Computed values

According to DFT (r2SCAN), the coherent twin boundary on (111) in Ir (#225) (stretched by 3% perpendicular to the plane, with the work term for that constant stress included) (remark: rough) has an expansion normal to the fault of 0.02 Å.